Computed values

With PBEsol, we obtain for ordered Hf0.5Ti1.5Cu (P4mm, #99) a D(E) averaged from about 0.4 eV below to about 0.4 eV above E_F of 0.749 states/eV per atom.
Calculations on a platinum atom occupying an iridium lattice site in W2Ru5Ir (I4/mmm, #139) (sublattice concentration 1/4) with LAK yield a D(E) averaged from about 0.4 eV below to about 0.4 eV above E_F of 0.723 states/eV per atom.
Calculations on Mg8Ta3NbO18 (P3, #143) with HSE06 yield an E_form of -3.0 eV per atom.
With r²SCAN+D3(BJ)-ATM, we obtain for a neutral selenium-on-silver antisite defect in Rb2ThAg2Se4 (C2/m, #12) (27-atom simulation cell, with respect to the elemental phases) a formation energy of 1.2 eV.